First-principles data

| crystal | symmetry | case | method | remark | result |
|---|---|---|---|---|---|
| K2BaPa2O7 (potassium barium protactinium oxide) | I4/mmm | - | r²SCAN | - | mean Bader basin volume V_Bader of K 21.6 Å³; mean Bader basin volume V_Bader of Ba 23.5 Å³; mean Bader basin volume V_Bader of Pa 15.7 Å³; mean Bader basin volume V_Bader of O 16.9 Å³ |
| CaAg2Zn2 intermetallic | I4/mmm | - | r²SCAN | - | Ca 3d projected DOS at the Fermi level (states/eV per Ca atom) 0.57; Ag 4d projected DOS at the Fermi level (states/eV per Ag atom) 0.040; Zn 3d projected DOS at the Fermi level (states/eV per Zn atom) 0.006 |
| Ce3Sn intermetallic | Pm-3m | Sn-119 Moessbauer spectrometry | r²SCAN | - | Sn IS vs. CaSnO3 or SnO2 1.75 mm/s; nuclear quadrupole splitting of Sn 0.00 mm/s |
| rock-salt TbN | - | - | r²SCAN | 4f levels left out | theoretical E_gap 0.31 eV |
| ordered VI0.5Cl2.5 | P1 | - | r2SCAN+U+rVV10 shifted to the HSE06 gap | - | refractive index extrapolated to infinite wavelength 2.03; electronic contribution to the dielectric constant 4.12; refractive index at a wavelength of 589 nm 2.17; static electronic birefringence 0.234; 589 nm birefringence 0.349; direct optical absorption onset E_onset at 1 μm⁻¹ 2.47 eV |
| RbZnMoF6 (rubidium zinc molybdenum fluoride) | Imma | - | r2SCAN+U | - | average Bader charge of Rb 0.94 e; average Bader charge of Zn 1.53 e; average Bader charge of Mo 2.17 e; average Bader charge of F -0.77 e |
| Sr3Ni4Sb4 (strontium nickel antimonide) | I-43m | - | r²SCAN | - | 3d orbital population per Ni atom (occupied states) 9.0; DOS-weighted average of E − EF over occupied Ni 3d states -1.86 eV; 5s orbital population per Sb atom (occupied states) 1.7; DOS-weighted average of E − EF over occupied Sb 5s states -10.03 eV; 5p orbital population per Sb atom (occupied states) 4.2; DOS-weighted average of E − EF over occupied Sb 5p states -3.33 eV |
| KYbP2O7 | P21/c | - | r²SCAN | - | mean Bader basin volume V_Bader of K 21.4 Å³; mean Bader basin volume V_Bader of Yb 12.3 Å³; mean Bader basin volume V_Bader of P 2.8 Å³; mean Bader basin volume V_Bader of O 17.4 Å³ |
| Rb4LiMn3Br12 (rubidium lithium manganese bromide) | Im-3m | - | HSE06 | - | theoretical Eg (one spin channel) 4.48 eV |
| Y3Sc3NiTe2 (yttrium scandium nickel telluride) | P-62m | - | r²SCAN | - | average on-site plus induced spin moment μs per Sc 0.22 μB; average on-site plus induced spin moment μs per Ni 0.11 μB |
| CrUSe3 | Pnma | - | r²SCAN | - | abs(m_spin) on Cr (SOC) 3.28 μB; abs(m_spin) on U (SOC) 2.24 μB; total spin magnetization with SOC 5.89 μB per formula unit |
| ZrCuRbTe2S | Cmcm | - | r2SCAN+rVV10 | - | imaginary part of the dielectric constant due to interband transitions at 0.5 eV 10; imaginary part of the dielectric constant due to interband transitions at 0.75 eV 6.9; imaginary part of the dielectric constant due to interband transitions at 1 eV 2.9; imaginary part of the dielectric constant due to interband transitions at 1.25 eV 3.5; imaginary part of the dielectric constant due to interband transitions at 1.5 eV 3.2; imaginary part of the dielectric constant due to interband transitions at 2 eV 7.4 |
| SnF4 (tin fluoride) | I4_1/a | - | r²SCAN | - | bulk-to-shear modulus ratio 2.45; longitudinal speed of sound 4.40 km/s; transverse acoustic velocity 2.26 km/s; average acoustic velocity 2.53 km/s; θ_Debye 331 K; lower limit of lattice thermal conductivity 0.96 W/m·K |
| HfV3O9 | Cc | - | r2SCAN+U | - | DOS effective mass md* of the conduction band 0.82 m₀; NC (300 K) 1.9e+19 cm⁻³; energy offset of the next same-spin conduction band 0.40 eV; spin splitting between the conduction band edges 0.29 eV; effective mass of a hole (m*h) 8.6 m₀; m*_DOS,h 5.8 m₀ |
| Cs2CuCl3F | Immm | - | r2SCAN+rVV10 | - | effective mass of electrons 1.50 m₀ |
| AgSn4Se5 | I4/m | - | r2SCAN+rVV10 | - | C16 10.4 GPa |